Computed values

formula; space group; theory; density [g/cc]; mean NN distance [angstrom]; cell length a [angstrom]; c-axis length [angstrom]; Ge-site bond length averaged over the 4 nearest neighbours [angstrom]
GeO4Zr; P-4m2, tetragonal; DFT-PBE; 5.719; 1.960; 3.465; 5.512; 1.930